DFT results

PBE0-D3(BJ) gives the gas-phase reaction GeBr4 + H2O → GeBr3(OH) + HBr a magnitude of the imaginary vibrational frequency at the first-order saddle point of 185 cm⁻¹, a r‡(O···H), breaking of 1.103 Å, a r‡(Ge···Br), breaking of 2.997 Å, a Br···H separation in the TS structure for the nascent bond of 1.799 Å and a Ge···O separation in the TS structure for the nascent bond of 1.894 Å. ωB97M-V predicts that the gas-phase reaction MoO2(acac)2 + NH3 → MoO2(NH2)(acac) + Hacac (acac: acetylacetonato) has a magnitude of the imaginary vibrational frequency at the first-order saddle point of 312 cm⁻¹, a r‡(N···H), breaking of 1.473 Å, a r‡(Mo···O), breaking of 3.866 Å, an O···H separation in the TS structure for the nascent bond of 1.085 Å and a Mo···N separation in the TS structure for the nascent bond of 2.063 Å. PBE0-D3(BJ) gives the gas-phase reaction TiH(OMe)3 → Ti(OMe)2 + MeOH a magnitude of the imaginary vibrational frequency at the first-order saddle point of 1183 cm⁻¹, a r‡(Ti···H), breaking of 1.872 Å, a r‡(Ti···O), breaking of 1.953 Å and an O···H separation in the TS structure for the nascent bond of 1.185 Å. PBE0-D3(BJ) gives the gas-phase reaction GaMe2(NMe2) → GaHMe2 + MeN=CH2 a magnitude of the imaginary vibrational frequency at the first-order saddle point of 590 cm⁻¹, a r‡(C···H), breaking of 1.719 Å, a r‡(Ga···N), breaking of 2.101 Å and a Ga···H separation in the TS structure for the nascent bond of 1.707 Å. PBE0-D3(BJ) predicts that the gas-phase reaction AlH(CH3)I → Al(CH3) + HI has a ν‡ (magnitude of the imaginary frequency) of 159 cm⁻¹, a d(Al–H) at the transition state for the bond being cleaved of 1.792 Å, a d(Al–I) at the transition state for the bond being cleaved of 3.196 Å and a TS I···H distance (bond formation) of 1.87 Å. PBE0-D3(BJ) predicts that the gas-phase reaction SiEt(NMe2)3 → SiH(NMe2)3 + C2H4 has a magnitude of the imaginary vibrational frequency at the first-order saddle point of 705 cm⁻¹, a r‡(C···H), breaking of 1.604 Å, a r‡(Si···C), breaking of 2.254 Å and a Si···H separation in the TS structure for the nascent bond of 1.613 Å. PBE0-D3(BJ) gives the gas-phase reaction Al(dmap)Cl2 → Al(CH3N(CH2)CH3)Cl2 + CH3CHO (dmap: 1-dimethylamino-2-propoxide) a ν‡ (magnitude of the imaginary frequency) of 160 cm⁻¹, a TS bond distance of the cleaving C–C bond of 2.563 Å, a d(Al–O) at the transition state for the bond being cleaved of 1.96 Å and a TS Al···C distance (bond formation) of 2.024 Å. PBE0-D3(BJ) predicts that the gas-phase reaction Ni(EtCp)2 + H2 → Ni(EtCp)H + EtCpH has a magnitude of the imaginary vibrational frequency at the first-order saddle point of 1029 cm⁻¹, a TS H-H distance (bond cleaved) of 1.151 Å, a r‡(Ni···C), breaking of 3.155 Å, a C···H separation in the TS structure for the nascent bond of 1.306 Å and a Ni···H separation in the TS structure for the nascent bond of 1.621 Å. PBE0-D3(BJ) gives the gas-phase reaction Nb(OtBu)5 + NH3 → Nb(NH2)(OtBu)4 + tBuOH a magnitude of the imaginary vibrational frequency at the first-order saddle point of 644 cm⁻¹, a r‡(N···H), breaking of 1.399 Å, a r‡(Nb···O), breaking of 2.279 Å, an O···H separation in the TS structure for the nascent bond of 1.119 Å and a Nb···N separation in the TS structure for the nascent bond of 2.200 Å. PBE0-D3(BJ) predicts that the gas-phase reaction GaCl2(NHiPr) → GaCl2(NH2) + propene has a magnitude of the imaginary vibrational frequency at the first-order saddle point of 1671 cm⁻¹, a r‡(C···H), breaking of 1.656 Å, a r‡(N···C), breaking of 1.541 Å and a N···H separation in the TS structure for the nascent bond of 1.160 Å. PBE0-D3(BJ) predicts that the gas-phase reaction AsH2(NCO) → AsH + HNCO has a magnitude of the imaginary vibrational frequency at the first-order saddle point of 1031 cm⁻¹, a r‡(As···H), breaking of 1.751 Å, a r‡(As···N), breaking of 2.050 Å and a N···H separation in the TS structure for the nascent bond of 1.212 Å. PBE0-D3(BJ) predicts that the gas-phase reaction CuCp + H2O → Cu(OH) + CpH has a magnitude of the imaginary vibrational frequency at the first-order saddle point of 1124 cm⁻¹, a r‡(O···H), breaking of 1.396 Å, a r‡(Cu···C), breaking of 2.671 Å, a C···H separation in the TS structure for the nascent bond of 1.312 Å and a Cu···O separation in the TS structure for the nascent bond of 1.903 Å. PBE0-D3(BJ) gives the gas-phase reaction SiH3(NEt2) + NH3 → SiH2(NH2)(NEt2) + H2 a magnitude of the imaginary vibrational frequency at the first-order saddle point of 1362 cm⁻¹, a r‡(N···H), breaking of 1.220 Å, a r‡(Si···H), breaking of 1.873 Å, a transition-state H-H bond length (bond being formed) of 1.122 Å and a Si···N separation in the TS structure for the nascent bond of 1.880 Å. PBE0-D3(BJ) gives the gas-phase reaction Si(NEtMe)4 + NH3 → Si(NH2)(NEtMe)3 + HNEtMe a magnitude of the imaginary vibrational frequency at the first-order saddle point of 1042 cm⁻¹, a r‡(N···H), breaking of 1.356 Å, a r‡(Si···N), breaking of 1.945 Å, a N···H separation in the TS structure for the nascent bond of 1.202 Å and a Si···N separation in the TS structure for the nascent bond of 2.042 Å. PBE0-D3(BJ) predicts that the gas-phase reaction Ge(OMe)4 + HF → GeF(OMe)3 + MeOH has a magnitude of the imaginary vibrational frequency at the first-order saddle point of 394 cm⁻¹, a r‡(F···H), breaking of 1.247 Å, a r‡(Ge···O), breaking of 1.894 Å, an O···H separation in the TS structure for the nascent bond of 1.106 Å and a Ge···F separation in the TS structure for the nascent bond of 2.165 Å. PBE0-D3(BJ) predicts that the gas-phase reaction Rh(Me-amd)(CO)2 + NH3 → Rh(NH2)(CO)2 + HMe-amd (Me-amd: N,N'-dimethylacetamidinato) has a magnitude of the imaginary vibrational frequency at the first-order saddle point of 998 cm⁻¹, a r‡(N···H), breaking of 1.266 Å, a r‡(Rh···N), breaking of 3.254 Å, a N···H separation in the TS structure for the nascent bond of 1.282 Å and a Rh···N separation in the TS structure for the nascent bond of 2.087 Å.